Simulation summary

Ga$_5$As$_4$Sb(1 0 0) slab in Imm2, d$_{slab}$ = 8.1 Å | PBE0@PBE | theoretical band gap 2.15 eV
InN (indium mononitride), (11$\bar{2}$0) surface, d$_{slab}$ = 9.0 Å | HSE06 | theoretical band gap 1.14 eV; vs experiment: bulk InN (P63mc): band gap = 0.7 eV (300 K, direct)
SnSi2Ge3 in Imm2 | PBE | theoretical band gap 0.28 eV
Cs2PdF6 in Fm-3m | PBEsol | theoretical band gap 2.24 eV
YB$_{12}$ (yttrium dodecaboride) in Fm$\bar{3}$m, (0 0 1) surface, d$_{slab}$ = 11.2 Å | PBE | theoretical band gap 0.00 eV; vs experiment: bulk YB12 (Fm-3m): band gap = 0 eV (a metal, no gap)
SnTi$_3$Se$_8$ in P$\bar{3}$m1, 2D sheet, 2-layer stack | LDA | theoretical band gap 0.00 eV
Al$_5$P$_2$As$_3$(11$\bar{2}$0) slab in R3m, d$_{slab}$ = 5.9 Å | PBEsol | theoretical band gap 0.25 eV
GaInSSe in P6$_3$mc, 2D sheet, layer count 1 | rev-vdW-DF2 | theoretical band gap 1.73 eV
trigonal lithium metaniobate | WC | theoretical band gap 3.49 eV; vs experiment: band gap = 4.0 eV (trigonal)
ZrHfCl$_8$ in P2 | PBE0@PBE | theoretical band gap 5.99 eV
HfTiO4 in Pc, (010) surface, 14.8 Å film | HSEsol | theoretical band gap 4.58 eV; vs experiment: HfTiO4 (orthorhombic, Pbcn): optical gap = 3.42 eV (film, as deposited, indirect allowed transition, XPS Hf:Ti 0.48:0.52, optical absorption)
SnCuO2 in Cm | LDA | theoretical band gap 0.00 eV